Computed values

pyridine on clean Ru(0001) (not dissociated, surface concentration 0.99E14 cm-2) was studied in rev-vdW-DF2, where its shortest N(adsorbate)-Ru(surface) bond length equals 2.08 Å.